Calculated properties

compound, symmetry, system, method, remark, result
Ti3TaSn2, P-3m1, -, WC, doubtful: it includes the strain energy of another functional's geometry, ΔHf -0.35 eV per atom
Ca2SiO4, I4/mmm, at 16 GPa, rigid-ion Morse (force field), -, elastic constant C44 74.69 GPa; polycrystalline Poisson's ratio ν (Hill average) 0.336; polycrystalline P-wave velocity 9.743 km/s; polycrystalline transverse sound velocity 4.839 km/s; Debye temperature from elastic constants 745.4 K